First-principles data

amorphous Al2O3 surface with F at an areal density of 7.2 atoms/nm², surface F atom (bonded to 2 Al; 2.4 Å below the adsorbate-free surface's top heavy atom) beside reacted BCl3 (split into BCl2 (on O) and Cl (on Al)), adsorbed at an areal density of 0.90/nm² / r2SCAN+rVV10 (remark: one small patch, and a learned potential made the glass; the surface is metastable, as it has a lower form; other products may be lower) / shortest F–Al bond: 1.78 angstrom / longest F–Al bond: 1.92 angstrom